r²SCAN predicts that orthorhombic Ca<sub>3</sub>Zn<sub>11</sub> (Immm, no. 71) has a reflectance at 450 nm of 66 %, a reflectance at 550 nm of 67 %, a reflectance at 633 nm of 71 % and a reflectance at 650 nm of 72 %.
r²SCAN predicts that rhombohedral BaAg<sub>2</sub>In (R-3m, no. 166) has a number of 5p electrons per barium atom in filled states of 6.0, a Ba 5p-band center vs. E<sub>F</sub> (occupied states) of -14.22 eV, a number of 4d electrons per silver atom in filled states of 9.8, an Ag 4d-band center vs. E<sub>F</sub> (occupied states) of -5.00 eV, a number of 5s electrons per indium atom in filled states of 1.5 and an In 5s-band center vs. E<sub>F</sub> (occupied states) of -5.70 eV.
r²SCAN predicts that monoclinic LaTa<sub>3</sub>O<sub>9</sub> (C2/m, no. 12) has an energy separation between the two highest valence bands of 0.05 eV.
r2SCAN+rVV10 gives Sb-121 Mossbauer data on orthorhombic Na<sub>8</sub>Sb<sub>2</sub>Se (Immm, no. 71) a Sb isomer shift relative to InSb of 1.34 mm/s, a quadrupolar coupling constant at the Sb nucleus of 2.57 mm/s, a V<sub>zz</sub>(Sb) of -5.86 ×10²¹ V/m² and a (V<sub>xx</sub> − V<sub>yy</sub>)/V<sub>zz</sub> at the Sb site of 0.04.